Calculated properties

Compound, Case, Method, Remark, Result
In-Ga-O in the amorphous phase (In:Ga at. ratio 1:2), "In atom (bonded to 6 O; 3.62 Å from the defect) at an O vacancy (charge +2; the missing O was bonded to 1 In and 2 Ga; nearest metals In at 2.4 Å, Ga at 2.5 Å, Ga at 2.6 Å, Ga at 2.8 Å and Ga at 3.2 Å)", r2SCAN, "not checked against measurements; a learned potential made the glass; includes a lasting rearrangement of the glass; without the cell's charged background, about 0.2 eV higher per unit of positive charge; with the core hole its sign may differ", initial-state In 1s binding energy relative to the average for indium in the defect-free film -0.13 eV; initial-state chemical shift of the In 1s XPS binding energy from the same atom's defect-free value -0.11 eV
amorphous In-Ga-Zn-O (In:Ga:Zn = 1:1:2), "In atom (bonded to 6 O; 3.93 Å from the defect) at an O vacancy (charge 0; the missing O was bonded to 1 Ga and 2 Zn; nearest metals Zn at 1.6 Å, Ga at 1.6 Å, Zn at 2.1 Å, Zn at 3.3 Å and Ga at 3.3 Å)", r2SCAN, not checked against measurements; a learned potential made the glass; includes a lasting rearrangement of the glass; with the core hole its sign may differ, initial-state In 1s binding energy relative to the average for indium in the defect-free film -0.22 eV; initial-state chemical shift of the In 1s XPS binding energy from the same atom's defect-free value -0.03 eV
amorphous In-Ga-Zn-O (In:Ga:Zn = 3:2:1), "In atom (bonded to 5 O; to 6 O without the defect; 2.60 Å from the defect) at interstitial H (charge -1; as a hydroxyl; nearest metals Ga at 2.4 Å, Ga at 2.5 Å, In at 2.6 Å, In at 2.9 Å and Ga at 3.3 Å)", r2SCAN, "not checked against measurements; a learned potential made the glass; metals trap two of the electrons, and in HSE06 such forms are almost never as stable as charge +1; without the cell's charged background, about 0.2 eV higher per unit of positive charge; with the core hole its sign may differ", initial-state In 1s binding energy relative to the average for indium in the defect-free film 0.19 eV; initial-state chemical shift of the In 1s XPS binding energy from the same atom's defect-free value 0.22 eV
amorphous In-Ga-Zn-O (In:Ga:Zn = 2:3:1), "In atom (bonded to 4 O; to 5 O without the defect; 2.87 Å from the defect) at an O vacancy (charge +2; the missing O was bonded to 2 In and 2 Ga; nearest metals Ga at 2.4 Å, In at 2.5 Å, Ga at 2.6 Å, In at 2.9 Å and In at 3.6 Å)", r2SCAN, "not checked against measurements; a learned potential made the glass; without the cell's charged background, about 0.2 eV higher per unit of positive charge; with the core hole its sign may differ", initial-state In 1s binding energy relative to the average for indium in the defect-free film 0.28 eV; initial-state chemical shift of the In 1s XPS binding energy from the same atom's defect-free value 0.40 eV
amorphous In-Zn oxide (In:Zn = 5:1), "In atom (neighbours O at 2.02, 2.05, 2.11, 2.22 and 2.23 Å; nearest metal In at 3.26 Å; 2.85 Å from the defect) at interstitial H (charge +1; as a hydroxyl; nearest metals In at 2.6 Å, In at 2.8 Å, In at 2.9 Å, In at 2.9 Å and In at 3.1 Å)", r2SCAN, "not checked against measurements; a learned potential made the glass; without the cell's charged background, about 0.2 eV higher per unit of positive charge; with the core hole its sign may differ", initial-state In 1s binding energy relative to the average for indium in the defect-free film 0.22 eV; initial-state chemical shift of the In 1s XPS binding energy from the same atom's defect-free value 0.29 eV
In-Ga-O in the amorphous phase (In:Ga at. ratio 2:1), "In atom (bonded to 6 O; 3.86 Å from the defect) at an O vacancy holding one H (charge -1; as H on metal; the missing O was bonded to 1 In and 2 Ga; nearest metals Ga at 1.8 Å, Ga at 2.0 Å, In at 2.4 Å, Ga at 2.8 Å and In at 3.1 Å)", r2SCAN, "not checked against measurements; a learned potential made the glass; it may ionize in a larger cell; metals trap two of the electrons, and in HSE06 such forms are almost never as stable as charge +1; without the cell's charged background, about 0.2 eV higher per unit of positive charge; with the core hole its sign may differ", initial-state In 1s binding energy relative to the average for indium in the defect-free film -0.12 eV; initial-state chemical shift of the In 1s XPS binding energy from the same atom's defect-free value -0.08 eV
amorphous In-Zn oxide (In:Zn = 2:1), "In atom (bonded to 6 O; 3.05 Å from the defect) at interstitial H (charge -1; as H on metal; nearest metals In at 2.0 Å, In at 2.1 Å, In at 2.8 Å, In at 3.0 Å and Zn at 3.0 Å)", r2SCAN, "not checked against measurements; a learned potential made the glass; usually not the lowest form at this charge; includes a lasting rearrangement of the glass; without the cell's charged background, about 0.2 eV higher per unit of positive charge; with the core hole its sign may differ", initial-state In 1s binding energy relative to the average for indium in the defect-free film 0.24 eV; initial-state chemical shift of the In 1s XPS binding energy from the same atom's defect-free value 0.15 eV
In-Zn-O in the amorphous phase (In:Zn at. ratio 1:3), "In atom (bonded to 5 O and 1 H; to 6 O without the defect; 2.20 Å from the defect) at an O vacancy holding one H (charge +1; as H on metal; the missing O was bonded to 1 In and 3 Zn; nearest metals Zn at 1.7 Å, Zn at 2.2 Å, In at 2.2 Å, Zn at 2.5 Å and Zn at 3.2 Å)", r2SCAN, "not checked against measurements; a learned potential made the glass; without the cell's charged background, about 0.2 eV higher per unit of positive charge; with the core hole its sign may differ", initial-state In 1s binding energy relative to the average for indium in the defect-free film 0.70 eV; initial-state chemical shift of the In 1s XPS binding energy from the same atom's defect-free value 0.51 eV
In-Ga-O in the amorphous phase (In:Ga at. ratio 1:1), "In atom (bonded to 5 O; 3.71 Å from the defect) at an O vacancy (charge +2; the missing O was bonded to 3 Ga; nearest metals Ga at 2.0 Å, Ga at 2.2 Å, Ga at 2.3 Å, Ga at 3.2 Å and In at 3.5 Å)", r2SCAN, "not checked against measurements; a learned potential made the glass; without the cell's charged background, about 0.2 eV higher per unit of positive charge; with the core hole its sign may differ", initial-state In 1s binding energy relative to the average for indium in the defect-free film -0.14 eV; initial-state chemical shift of the In 1s XPS binding energy from the same atom's defect-free value -0.07 eV
amorphous In-Ga-Zn-O (In:Ga:Zn = 3:1:2), "In atom (bonded to 5 O and 1 H; to 6 O without the defect; 1.97 Å from the defect) at an O vacancy holding one H (charge +1; as H on metal; the missing O was bonded to 3 In and 1 Ga; nearest metals Ga at 1.9 Å, In at 2.2 Å, In at 2.3 Å, In at 2.7 Å and Zn at 3.0 Å)", r2SCAN, "not checked against measurements; a learned potential made the glass; without the cell's charged background, about 0.2 eV higher per unit of positive charge; with the core hole its sign may differ", initial-state In 1s binding energy relative to the average for indium in the defect-free film 0.10 eV; initial-state chemical shift of the In 1s XPS binding energy from the same atom's defect-free value 0.31 eV
amorphous In-Ga-Zn-O (In:Ga:Zn = 1:2:1), "In atom (bonded to 6 O; to 5 O without the defect; 2.69 Å from the defect) at interstitial H (charge -1; as a hydroxyl; nearest metals In at 2.7 Å, In at 2.9 Å, Ga at 3.1 Å, Ga at 3.2 Å and In at 3.2 Å)", r2SCAN, "not checked against measurements; a learned potential made the glass; metals trap two of the electrons, and in HSE06 such forms are almost never as stable as charge +1; includes a lasting rearrangement of the glass; without the cell's charged background, about 0.2 eV higher per unit of positive charge; with the core hole its sign may differ", initial-state In 1s binding energy relative to the average for indium in the defect-free film 0.08 eV; initial-state chemical shift of the In 1s XPS binding energy from the same atom's defect-free value -0.27 eV
amorphous In-Ga-Zn-O (In:Ga:Zn = 4:1:1), "In atom (neighbours O at 2.09, 2.13, 2.14 and 2.19 Å; H at 1.95 Å; nearest metal In at 3.15 Å; 1.95 Å from the defect) at an O vacancy holding two H (charge +2; as one H on metal and a hydroxyl; the missing O was bonded to 3 In and 1 Zn; nearest metals In at 2.1 Å, In at 2.3 Å, Zn at 2.3 Å, In at 2.6 Å and Ga at 3.3 Å)", r2SCAN, "not checked against measurements; a learned potential made the glass; without the cell's charged background, about 0.2 eV higher per unit of positive charge; with the core hole its sign may differ", initial-state In 1s binding energy relative to the average for indium in the defect-free film 0.52 eV; initial-state chemical shift of the In 1s XPS binding energy from the same atom's defect-free value 0.26 eV
amorphous In-Ga-Zn-O (In:Ga:Zn = 1:3:6), "In atom (with a share of the trapped electrons; neighbours O at 2.07, 2.18, 2.27 and 2.44 Å; nearest metal Ga at 2.59 Å; 2.16 Å from the defect) at an O vacancy holding one H (charge -1; as H on metal; the missing O was bonded to 1 In, 1 Ga and 2 Zn; nearest metals Zn at 1.9 Å, Zn at 2.0 Å, Ga at 2.0 Å, In at 2.2 Å and Zn at 2.8 Å)", r2SCAN, "not checked against measurements; a learned potential made the glass; it may ionize in a larger cell; metals trap two of the electrons, and in HSE06 such forms are almost never as stable as charge +1; without the cell's charged background, about 0.2 eV higher per unit of positive charge; with the core hole its sign may differ", initial-state In 1s binding energy relative to the average for indium in the defect-free film -0.11 eV; initial-state chemical shift of the In 1s XPS binding energy from the same atom's defect-free value -0.28 eV
low-density a-InGaZnO₄ (ρ = 5.53 g/cm³), "In atom (bonded to 4 O; to 5 O without the defect; 2.79 Å from the defect) at an O vacancy holding two H (charge 0; as two H on metals; the missing O was bonded to 3 In and 1 Ga; nearest metals Ga at 1.9 Å, In at 2.3 Å, In at 2.4 Å, In at 2.8 Å and Zn at 3.3 Å)", r2SCAN, not checked against measurements; a learned potential made the glass; includes a lasting rearrangement of the glass; with the core hole its sign may differ, initial-state In 1s binding energy relative to the average for indium in the defect-free film 0.22 eV; initial-state chemical shift of the In 1s XPS binding energy from the same atom's defect-free value 0.10 eV
In-Zn-O in the amorphous phase (In:Zn at. ratio 1:2), "In atom (with a share of the trapped electrons; neighbours O at 2.06, 2.18 and 2.23 Å; nearest metal Zn at 2.64 Å; 1.6 Å from the defect) at an O vacancy with one H 4.2 Å away (charge -1; as H on metal; the missing O was bonded to 2 In and 2 Zn; the metals nearest to the vacant site are In at 1.6 Å, Zn at 2.0 Å, Zn at 2.5 Å, In at 3.1 Å and Zn at 3.3 Å)", r2SCAN, "not checked against measurements; a learned potential made the glass; it may ionize in a larger cell; metals trap two of the electrons, and in HSE06 such forms are almost never as stable as charge +1; without the cell's charged background, about 0.2 eV higher per unit of positive charge; with the core hole its sign may differ", initial-state In 1s binding energy relative to the average for indium in the defect-free film 0.06 eV; initial-state chemical shift of the In 1s XPS binding energy from the same atom's defect-free value 0.17 eV
amorphous In-Ga-Zn oxide (In:Ga:Zn = 2:1:3), "In atom (bonded to 5 O; 3.59 Å from the defect) at an O vacancy with one H 2.6 Å away (charge -1; as H on metal; the missing O was bonded to 3 In and 1 Zn; the metals nearest to the vacant site are In at 1.8 Å, Zn at 2.3 Å, In at 2.3 Å, In at 2.6 Å and Zn at 2.8 Å)", r2SCAN, "not checked against measurements; a learned potential made the glass; it may ionize in a larger cell; metals trap two of the electrons, and in HSE06 such forms are almost never as stable as charge +1; without the cell's charged background, about 0.2 eV higher per unit of positive charge; with the core hole its sign may differ", initial-state In 1s binding energy relative to the average for indium in the defect-free film 0.29 eV; initial-state chemical shift of the In 1s XPS binding energy from the same atom's defect-free value 0.12 eV
amorphous In-Ga-Zn oxide (In:Ga:Zn = 10:1:1), "In atom (bonded to 5 O; 3.94 Å from the defect) at an O vacancy holding one H (charge +1; as H on metal; the missing O was bonded to 3 In and 1 Zn; nearest metals In at 2.2 Å, In at 2.3 Å, Zn at 2.7 Å, In at 2.7 Å and Zn at 3.6 Å)", r2SCAN, "not checked against measurements; a learned potential made the glass; without the cell's charged background, about 0.2 eV higher per unit of positive charge; with the core hole its sign may differ", initial-state In 1s binding energy relative to the average for indium in the defect-free film 0.02 eV; initial-state chemical shift of the In 1s XPS binding energy from the same atom's defect-free value 0.04 eV
amorphous In-Ga oxide (In:Ga = 1:5), "In atom (bonded to 5 O; 3.42 Å from the defect) at interstitial H (charge -1; as H on metal; nearest metals Ga at 1.5 Å, Ga at 2.3 Å, Ga at 2.9 Å, Ga at 3.3 Å and In at 3.4 Å)", r2SCAN, "not checked against measurements; a learned potential made the glass; usually not the lowest form at this charge; without the cell's charged background, about 0.2 eV higher per unit of positive charge; with the core hole its sign may differ", initial-state In 1s binding energy relative to the average for indium in the defect-free film 0.03 eV; initial-state chemical shift of the In 1s XPS binding energy from the same atom's defect-free value 0.24 eV
In-Zn-O in the amorphous phase (In:Zn at. ratio 1:1), "In atom (bonded to 6 O; 2.50 Å from the defect) at interstitial H (charge -1; as a hydroxyl; nearest metals In at 2.5 Å, In at 2.5 Å, In at 2.7 Å, Zn at 2.8 Å and In at 2.9 Å)", r2SCAN, "not checked against measurements; a learned potential made the glass; it may ionize in a larger cell; metals trap two of the electrons, and in HSE06 such forms are almost never as stable as charge +1; without the cell's charged background, about 0.2 eV higher per unit of positive charge; with the core hole its sign may differ", initial-state In 1s binding energy relative to the average for indium in the defect-free film -0.01 eV; initial-state chemical shift of the In 1s XPS binding energy from the same atom's defect-free value -0.11 eV
In-Zn-O in the amorphous phase (In:Zn at. ratio 1:5), "In atom (neighbours O at 2.09, 2.12, 2.16, 2.24, 2.35 and 2.44 Å; nearest metal Zn at 3.07 Å), defect-free, quenched sample 6", r2SCAN, not checked against measurements; a learned potential made the glass, initial-state In 1s binding energy relative to the average for indium in the defect-free film 0.01 eV
amorphous In-Ga-Zn-O (In:Ga:Zn = 5:1:3), "In atom (bonded to 5 O; to 6 O without the defect; 3.12 Å from the defect) at interstitial H (charge -1; as a hydroxyl; nearest metals In at 2.5 Å, In at 2.6 Å, In at 2.6 Å, Ga at 2.7 Å and Zn at 3.0 Å)", r2SCAN, "not checked against measurements; a learned potential made the glass; it may ionize in a larger cell; metals trap two of the electrons, and in HSE06 such forms are almost never as stable as charge +1; without the cell's charged background, about 0.2 eV higher per unit of positive charge; with the core hole its sign may differ", initial-state In 1s binding energy relative to the average for indium in the defect-free film -0.10 eV; initial-state chemical shift of the In 1s XPS binding energy from the same atom's defect-free value 0.35 eV
amorphous In-Ga-Zn-O (In:Ga:Zn = 5:1:6), "In atom (with a share of the trapped electrons; neighbours O at 2.13, 2.24, 2.32 and 2.38 Å; nearest metal In at 2.84 Å; 3.28 Å from the defect) at interstitial H (charge -1; as a hydroxyl; nearest metals In at 2.7 Å, Zn at 2.7 Å, Ga at 2.8 Å, Zn at 2.8 Å and Zn at 3.3 Å)", r2SCAN, "not checked against measurements; a learned potential made the glass; it may ionize in a larger cell; metals trap two of the electrons, and in HSE06 such forms are almost never as stable as charge +1; without the cell's charged background, about 0.2 eV higher per unit of positive charge; with the core hole its sign may differ", initial-state In 1s binding energy relative to the average for indium in the defect-free film 0.20 eV; initial-state chemical shift of the In 1s XPS binding energy from the same atom's defect-free value 0.14 eV
In-Ga-O in the amorphous phase (In:Ga at. ratio 3:1), "In atom (bonded to 6 O; 3.72 Å from the defect) at an O vacancy holding one H (charge +1; as H on metal; the missing O was bonded to 3 In and 1 Ga; nearest metals Ga at 2.0 Å, In at 2.1 Å, In at 2.2 Å, In at 2.4 Å and In at 3.6 Å)", r2SCAN, "not checked against measurements; a learned potential made the glass; without the cell's charged background, about 0.2 eV higher per unit of positive charge; with the core hole its sign may differ", initial-state In 1s binding energy relative to the average for indium in the defect-free film 0.11 eV; initial-state chemical shift of the In 1s XPS binding energy from the same atom's defect-free value 0.08 eV
am-In₂O₃, "In atom (with a share of the trapped electrons; neighbours O at 2.08, 2.20, 2.23 and 2.27 Å; nearest metal In at 3.09 Å; 1.98 Å from the defect) at an O vacancy (charge 0; the missing O was bonded to 4 In; nearest metals In at 1.7 Å, In at 2.0 Å, In at 2.3 Å, In at 2.7 Å and In at 3.4 Å)", r2SCAN, not checked against measurements; a learned potential made the glass; with the core hole its sign may differ, initial-state In 1s binding energy relative to the average for indium in the defect-free film 0.50 eV; initial-state chemical shift of the In 1s XPS binding energy from the same atom's defect-free value 0.31 eV
amorphous In-Ga-Zn oxide (In:Ga:Zn = 2:1:1), "In atom (bonded to 6 O; 3.70 Å from the defect) at interstitial H (charge -1; as H on metal; nearest metals In at 1.8 Å, In at 2.7 Å, Zn at 2.8 Å, Zn at 2.9 Å and Zn at 3.5 Å)", r2SCAN, "not checked against measurements; a learned potential made the glass; usually not the lowest form at this charge; without the cell's charged background, about 0.2 eV higher per unit of positive charge; with the core hole its sign may differ", initial-state In 1s binding energy relative to the average for indium in the defect-free film 0.15 eV; initial-state chemical shift of the In 1s XPS binding energy from the same atom's defect-free value 0.14 eV
amorphous In-Ga-Zn-O (In:Ga:Zn = 1:3:2), "In atom (bonded to 5 O; 3.94 Å from the defect) at an O vacancy (charge +2; the missing O was bonded to 1 In, 1 Ga and 2 Zn; nearest metals Ga at 2.0 Å, Zn at 2.1 Å, Zn at 2.5 Å, In at 2.7 Å and Ga at 3.5 Å)", r2SCAN, "not checked against measurements; a learned potential made the glass; includes a lasting rearrangement of the glass; without the cell's charged background, about 0.2 eV higher per unit of positive charge; with the core hole its sign may differ", initial-state In 1s binding energy relative to the average for indium in the defect-free film 0.08 eV; initial-state chemical shift of the In 1s XPS binding energy from the same atom's defect-free value 0.00 eV
amorphous In-Ga-Zn-O (In:Ga:Zn = 3:1:1), "In atom (neighbours O at 2.08, 2.15, 2.16, 2.23 and 2.30 Å; H at 1.97 Å; nearest metal Ga at 3.06 Å; 1.97 Å from the defect) at an O vacancy holding one H (charge +1; as H on metal; the missing O was bonded to 3 In; nearest metals In at 2.0 Å, In at 2.1 Å, In at 2.3 Å, Zn at 2.8 Å and Ga at 3.3 Å)", r2SCAN, "not checked against measurements; a learned potential made the glass; includes a lasting rearrangement of the glass; without the cell's charged background, about 0.2 eV higher per unit of positive charge; with the core hole its sign may differ", initial-state In 1s binding energy relative to the average for indium in the defect-free film 0.09 eV; initial-state chemical shift of the In 1s XPS binding energy from the same atom's defect-free value 0.19 eV
amorphous In-Ga-Zn oxide (In:Ga:Zn = 2:1:2), "In atom (bonded to 5 O; 3.37 Å from the defect) at interstitial H (charge -1; as H on metal; nearest metals Zn at 1.6 Å, In at 2.1 Å, In at 2.6 Å, In at 3.0 Å and In at 3.4 Å)", r2SCAN, "not checked against measurements; a learned potential made the glass; usually not the lowest form at this charge; without the cell's charged background, about 0.2 eV higher per unit of positive charge; with the core hole its sign may differ", initial-state In 1s binding energy relative to the average for indium in the defect-free film -0.21 eV; initial-state chemical shift of the In 1s XPS binding energy from the same atom's defect-free value 0.01 eV